Relaxed structures from a DFT study of the reaction O-H* + AlMe2Cl → O-AlMeCl* + CH4 (first ligand exchange) on hydroxylated monoclinic ZrO2(-111), with 4.5 bridging OH per nm²

They can include metastable forms and reference structures, such as a clean host or a free molecule. Learned potentials proposed many of the starting structures, and made any amorphous part.

A slab (H12O78Zr36), relaxed in r2SCAN+rVV10 with the first 45 atoms held:
126
Lattice="11.9703 0 0 -4.9808 11.1149 0 0 0 27.5" pbc="T T F"
H 0.136 2.003 6.001
H 6.455 5.707 6.001
H 0.808 9.414 6
H 7.439 2.71 6.131
H 1.79 6.416 6.131
H -3.862 10.115 6.135
O -0.314 2.757 6.399
O 6.005 6.461 6.4
O 0.357 10.167 6.4
O 7.946 3.331 6.665
O 2.297 7.037 6.664
O -3.355 10.739 6.665
O 10.665 0.424 7.316
O 5.014 4.129 7.315
O -0.636 7.834 7.316
O 4.15 0.677 7.63
O 8.146 0.699 7.563
Zr 9.684 2.355 7.648
O -1.501 4.382 7.631
O 2.496 4.404 7.561
Zr 4.033 6.059 7.648
O -3.154 8.109 7.562
O 4.819 8.087 7.63
Zr -1.617 9.764 7.648
Zr 3.741 2.632 8.046
Zr -1.91 6.337 8.046
Zr 4.411 10.042 8.046
Zr 6.226 0.108 8.101
Zr 0.575 3.813 8.1
Zr 6.894 7.518 8.101
O 1.75 2.014 8.175
O 8.07 5.719 8.178
O 2.42 9.424 8.178
Zr 0.501 0.4 8.405
Zr 6.821 4.106 8.405
Zr 1.17 7.811 8.405
O 5.89 2.14 8.743
O 0.24 5.845 8.743
O 6.559 9.55 8.743
O -0.659 2.231 9.026
O 5.661 5.936 9.027
O 0.01 9.641 9.027
O 8.57 3.07 9.241
O 2.919 6.775 9.241
O -2.731 10.48 9.24
O 3.787 2.995 9.99
O -1.843 6.71 9.983
O 4.47 10.419 9.99
O 6.679 0.199 10.327
O 1.034 3.892 10.322
O 7.35 7.609 10.309
O 0.251 0.317 10.544
O 6.552 4.013 10.54
O 0.907 7.724 10.55
Zr 5.562 2.036 10.846
Zr 6.213 9.445 10.834
Zr -0.084 5.733 10.854
O -1.401 4.169 11.025
O 4.916 7.876 11.021
O 4.251 0.461 11.052
Zr -0.283 2.335 11.176
Zr 6.029 6.039 11.165
Zr 0.399 9.745 11.201
Zr 8.619 3.553 11.257
Zr 2.963 7.261 11.26
Zr -2.664 10.978 11.27
O 9.741 1.727 11.405
O 4.083 5.428 11.408
O -1.57 9.14 11.441
Zr -2.868 7.547 11.543
Zr 8.427 0.161 11.592
Zr 2.769 3.861 11.591
O 1.772 1.861 11.913
O 8.088 5.569 11.859
O 2.478 9.283 11.859
O 7.305 1.998 12.111
O 1.644 5.7 12.109
O -4.004 9.409 12.096
O 4.531 2.898 12.433
O -1.111 6.599 12.447
O 5.259 10.332 12.454
O -0.247 2.795 13.211
O 6.081 6.518 13.187
O 0.46 10.156 13.216
O 8.986 3.663 13.391
O 3.321 7.356 13.395
O -2.348 11.068 13.495
O -3.221 7.43 13.618
O 8.104 0.043 13.673
O 2.421 3.766 13.685
Zr 7.828 5.47 14.011
Zr 2.205 9.176 14.024
Zr 1.502 1.779 14.068
Zr -3.59 9.431 14.178
Zr 7.767 2.085 14.322
O 6.577 3.884 14.256
Zr 2.072 5.796 14.329
O 0.891 7.579 14.253
Zr 4.573 3.277 14.373
Zr -1.1 7.018 14.395
Zr 5.269 10.669 14.407
O 0.303 0.139 14.483
O 5.82 1.522 14.782
O 9.825 1.516 14.796
Zr -1.364 3.564 14.796
O 4.166 5.227 14.802
Zr 4.959 7.233 14.782
O 6.504 8.85 14.816
O 0.141 5.218 14.854
Zr -0.595 11.034 14.897
O -1.719 8.966 14.985
O 3.28 1.809 15.137
O -2.351 5.502 15.108
O 4.021 9.161 15.109
O 1.179 9.967 15.677
O 0.359 2.619 15.775
O 6.704 6.257 15.756
O 8.655 3.165 16.017
O 2.963 6.855 16.022
H 0.868 3.203 16.345
H 7.221 6.877 16.281
H 8.202 3.912 16.424
H 2.517 7.603 16.433
H 1.227 10.078 16.629
O -0.933 10.95 16.877
H 3.61 0.613 17.231
